Calculated properties

crystal & space group & functional & result \\
\hline
KTlSn2Br6 & R3 & r2SCAN + SOC & magnitude of the valence-band spin splitting 30 meV; spin-splitting parameter α of the valence band 0.42 eV Å; spin splitting of the conduction band 130 meV; conduction-band spin-splitting constant α 0.84 eV Å \\
orthorhombic Nb$_{2}$S$_{2}$ICl & Imm2, No. 44 & r2SCAN + SOC & magnitude of the valence-band spin splitting 0.00 meV; spin splitting of the conduction band 10 meV; conduction-band spin-splitting constant α 0.07 eV Å \\
orthorhombic RbCa$_{2}$GaO$_{4}$ & Cmcm, No. 63 & r2SCAN + SOC & magnitude of the valence-band spin splitting 0.00 meV; spin-splitting parameter α of the valence band 0.00 eV Å; spin splitting of the conduction band 0.00 meV; conduction-band spin-splitting constant α 0.00 eV Å \\
orthorhombic YAgF$_{4}$ & Cmmm, No. 65 & r2SCAN + SOC & magnitude of the valence-band spin splitting 0.00 meV; spin-splitting parameter α of the valence band 0.00 eV Å; spin splitting of the conduction band 0.00 meV; conduction-band spin-splitting constant α 0.00 eV Å \\
tetragonal K$_{2}$CaSnS$_{4}$ & I$\bar{4}$2m, No. 121 & r2SCAN + SOC & magnitude of the valence-band spin splitting 0.00 meV; spin-splitting parameter α of the valence band 0.05 eV Å; spin splitting of the conduction band 0.00 meV \\
monoclinic C$_{10}$H$_{8}$Br$_{2}$N$_{2}$Zn & C2/c, No. 15 & r2SCAN + SOC & magnitude of the valence-band spin splitting 0.00 meV; spin-splitting parameter α of the valence band 0.00 eV Å; spin splitting of the conduction band 0.00 meV; conduction-band spin-splitting constant α 0.00 eV Å \\
rhombohedral Zr$_{2}$FeNiSb$_{2}$ & R3m, No. 160 & r2SCAN + SOC & magnitude of the valence-band spin splitting 0.00 meV; spin-splitting parameter α of the valence band 0.09 eV Å; spin splitting of the conduction band 6 meV \\
orthorhombic Sr$_{5}$Ga$_{2}$F$_{16}$ & Ccce, No. 68 & r2SCAN + SOC & magnitude of the valence-band spin splitting 0.00 meV; spin-splitting parameter α of the valence band 0.00 eV Å; spin splitting of the conduction band 0.00 meV; conduction-band spin-splitting constant α 0.00 eV Å \\
monoclinic K$_{3}$Mg$_{2}$SbO$_{6}$ & C2/m, No. 12 & r2SCAN + SOC & magnitude of the valence-band spin splitting 0.00 meV; spin-splitting parameter α of the valence band 0.00 eV Å; spin splitting of the conduction band 0.00 meV; conduction-band spin-splitting constant α 0.00 eV Å \\
cubic K$_{6}$PbI$_{8}$ & Fm$\bar{3}$m, No. 225 & r2SCAN + SOC & magnitude of the valence-band spin splitting 0.00 meV; spin-splitting parameter α of the valence band 0.00 eV Å; spin splitting of the conduction band 0.00 meV; conduction-band spin-splitting constant α 0.00 eV Å \\
Cs(NH3)NH2 & Pnma & r2SCAN + SOC & magnitude of the valence-band spin splitting 0.00 meV; spin-splitting parameter α of the valence band 0.00 eV Å; spin splitting of the conduction band 0.00 meV; conduction-band spin-splitting constant α 0.00 eV Å \\
monoclinic Zn$_{3}$V$_{2}$TeO$_{10}$ & P2$_{1}$/c, No. 14 & r2SCAN + SOC & magnitude of the valence-band spin splitting 0.00 meV; spin-splitting parameter α of the valence band 0.00 eV Å; spin splitting of the conduction band 0.00 meV; conduction-band spin-splitting constant α 0.00 eV Å \\